Simulation summary

| formula | space group | method | lowest ω$_{opt}$(Γ) (< 0 if imaginary) [cm-1] |
|---|---|---|---|
| Ta$_2$Si | P$\bar{3}$m1 | DFT (LDA) | 121.5 |
| Na$_2$MgZnAs$_2$ | P$\bar{4}$m2 | GAM | 43.02 |